## reaction Ni(dmap)2* + H* → Ni(dmap)* + Hdmap* on Ni/Si-terminated NiSi(111) precovered with 2.6 H per nm², 1.54 nm² cell, Hdmap: 1-dimethylamino-2-propanol, dmap: 1-dimethylamino-2-propoxide
rev-vdW-DF2 results
remark: the barrier may be far too high, as the path may not begin at the reactant's lowest pose; the barrier may be too low, as DFT didn't follow the whole path
Ni-O distance in the transition state (breaking bond): 1.88 Å
O-H distance in the transition state (forming bond): 1.57 Å
magnitude of the transition state's imaginary frequency (rigid slab): 691 cm-1
net Bader charge on the adsorbate in the transition state: -0.79 e
zero-point correction to the forward barrier: -0.10 eV